Computed values

At the BEEF-vdW level, NbNiCuAl (I-4m2) shows a density of states N(E) averaged over approximately E_F ± 0.4 eV of 0.613 states/eV per atom.
At the mBEEF level, a neutral Ni-site vacancy in cubic AlNiRuTi (F-43m) (supercell size: 32 atoms) shows a density of states N(E) averaged over approximately E_F ± 0.4 eV of 0.543 states/eV per atom.